With PBEsol, we obtain for Fe4Co3Pt in Cmmm (-1% uniaxial deformation along [010]) a density of states within about 0.2 eV of the Fermi level of 0.896 states/eV per atom, a spin polarisation near the Fermi level of -56.55 %, a largest spin moment on one atom of 2.706 μB, an energy relative to the unstrained cell of 0.496 meV/atom and a uniaxial stress, positive in tension of -1.417 GPa.
Calculations on CsKMgS2 in P-4m2 with LDA yield a calculated band gap of 1.92 eV.
In the lab, SnF2 (C2/c) shows a formation enthalpy of -648.5 kJ/mol, or -2.24 eV/atom (298.15 K). With LDA, we obtain for SnF2 (tin(II) fluoride) in Fm-3m a formation energy of -2.58 eV per atom.
With PET-OMat-S (machine-learned potential), we obtain for hcp Ag in P63/mmc (+3% biaxial strain in the (0001) plane) (remark: without LO-TO splitting) a highest zone-center phonon frequency of 157 cm⁻¹.
Calculations on Cs4F2ICl in P4/mnc with PBEsol yield a density of 4.243 g/cm³, a mean distance to the nearest neighbour of 3.066 Å, a lattice constant a of 8.412 Å and a lattice constant c of 8.097 Å.
Calculations on C15b Laves phase MgCu4Sn (pressurized to 8 GPa) with PBE yield a volume of 13.9 Å³ per atom.
Calculations on Al3B5N8 in Pmm2 (at 2 GPa) with HSE06@PBE yield a calculated band gap of 4.03 eV.
Calculations on ordered Sn0.25Si0.75O2 in C2 with optB88-vdW yield a volume of 13.6 Å³ per atom.